{"compound": "GeSe₂", "space_group": "P-3m1", "method": "optB86b-vdW", "calculated E_gap [eV]": 0.00, "experimental value": "GeSe2 (amorphous, glass): optical gap = 2.24 eV (approximate)"}
{"compound": "Ti₃Si", "space_group": "P6₃/mmc", "method": "r²SCAN, for the best-conducting or the mean polarisation", "remark": "above a zero of ε1 at 0.99 eV that is too damped to count", "lowest plasmon resonance energy (max-conductivity or avg. polarization) [eV]": 17.17}
{"compound": "LuSc₃Ir₄", "space_group": "Im-3m", "method": "r2SCAN", "electrical resistivity of a square nanowire 8 nm wide at 300 K (r2SCAN) [μΩ·cm]": 25.8}
{"compound": "TlCuPSe₃", "space_group": "P2₁/c", "method": "harmonic phonons in HSE06 (as a correction to r²SCAN's)", "HSE06 frequency of the softest zone-centre optic mode (negative when imaginary) [cm-1]": 4, "HSE06 highest zone-center phonon frequency without the non-analytical correction [cm-1]": 468, "HSE06 frequency of the lowest cell-doubling zone-boundary mode (imaginary modes shown as negative) [cm-1]": 3, "maximum phonon frequency (HSE06) [cm-1]": 474}
{"compound": "CaSc₃Ge₄Te₄", "space_group": "P4mm", "method": "r²SCAN+rVV10", "ρ [g cm⁻³]": 5.82, "energy above the lowest-energy combination of other phases [meV atom⁻¹]": 245, "cohesive energy of the solid [eV/atom]": 4.26, "electronic density of states at the Fermi level N(EF) [per eV per atom]": 0.44}
{"compound": "Al₂O(TeO₃)₂", "space_group": "P-3m1", "method": "r2SCAN", "volume [Å³ per atom]": 19.7}
{"compound": "LaSmO2Te", "space_group": "I4mm", "method": "HSE06", "remark": "4f moments left out", "net magnetization [μ_B/atom]": 0.00}
{"compound": "MgSi₂P₂Cl₂", "space_group": "R-3m", "system": "temperature: 300, mass of: Cl, mass: 79.9", "method": "Boltzmann equation in r²SCAN+rVV10, with Cl's mass set to 79.9", "coherence fraction κC/(κP + κC) at 300 K from r2SCAN BTE calculations with one element's mass modified [%]": 0.00, "relative weight of four-phonon processes in the scattering of heat-conducting phonons at 300 K after changing the mass of one atomic species (r2SCAN Boltzmann transport) [%]": 12.0, "phonon mean free path at 50% cumulative lattice thermal conductivity at 300 K (BTE, r2SCAN, one element's mass changed) [nm]": 69.6, "lattice thermal conductivity along the a axis at 300 K from the Boltzmann transport equation in r2SCAN with the atomic mass of one element changed [W/mK]": 33.14, "b-axis lattice thermal conductivity at 300 K (BTE, r2SCAN) with the atomic mass of one element changed [W/mK]": 33.14, "phonon thermal conductivity in the c direction at 300 K from the BTE with r2SCAN force constants and one element assigned a different mass [W/mK]": 0.79}
{"compound": "RhPTe", "space_group": "P2₁3", "system": "temperature: 600, bands: hse06, carriers: electrons, doping: 21", "method": "perturbation theory (r²SCAN)", "electronic contribution to the dielectric constant as entered in AMSET": 20.2}
{"compound": "KNbS₂", "space_group": "P-6m2", "method": "r²SCAN+rVV10", "E_form [eV/atom]": -1.42}
{"compound": "Y₃ScO₆", "space_group": "Ia-3", "method": "DD-RSH-CAM with spin-orbit coupling", "calculated E_gap [eV]": 6.71}
{"compound": "MnOs3Al2", "space_group": "P-3m1", "method": "r2SCAN", "ρ [g cm⁻³]": 14.10, "energy above the lowest-energy combination of other phases [meV atom⁻¹]": 5, "cohesive energy of the solid [eV/atom]": 6.17, "electronic density of states at the Fermi level N(EF) [per eV per atom]": 0.45}
{"compound": "ZnInSbTe", "space_group": "R3m", "method": "r²SCAN+rVV10", "shear modulus μ [GPa]": 22, "modulus of elasticity [GPa]": 58}
{"compound": "KGa5N5H", "space_group": "P3m1", "method": "HSE06", "E_form [eV/atom]": -0.43}
{"compound": "Sc6CoTe2", "space_group": "P-62m", "method": "LDA", "ρ [g cm⁻³]": 5.38, "energy above the lowest-energy combination of other phases [meV atom⁻¹]": -22, "electronic density of states at the Fermi level N(EF) [per eV per atom]": 1.32}
{"compound": "ordered Cs₀.₅K₀.₅I", "space_group": "P4/nmm", "method": "r²SCAN+rVV10", "calculated E_gap [eV]": 4.39}